First-principles data

| Formula | System | Method | Remark | ΔG° at 25 °C [kJ/mol] |
|---|---|---|---|---|
| the aqueous conversion of [VO(H3SiO4)(OH)2] (tetrahedral, singlet, ligand bound by 1 O, protonated at O ×3) to [VO2(H3SiO4)(H2O)3] (octahedral, singlet, ligand bound by 1 O, protonated at O ×3) | balanced by liquid water; ligand, in any protonation state: silicate | ωB97M-V/SMD//B3LYP-D4 with 12 explicit outer waters and a learned potential's vibrations | not checked against measurements; unsure by about 10 kJ/mol | 14.0 |
| aqueous conversion of [CdF3(H2O)2]⁻ (distorted trigonal bipyramidal, singlet) to [CdF3(H2O)]⁻ (tetrahedral, singlet) | reaction balanced with liquid water | PBE0-D3(BJ)/SMD//B3LYP-D4 with no outer waters | not checked against measurements | -3.4 |